| Compound | Space group | Functional | Valence band edge splitting ΔEv between spin channels [eV] | Energy separation between the spin-up and spin-down conduction band minima [eV] |
|---|---|---|---|---|
| Mo3N2Cl11 | Pca21 | r2SCAN+U+rVV10 | 0.56 | 0.55 |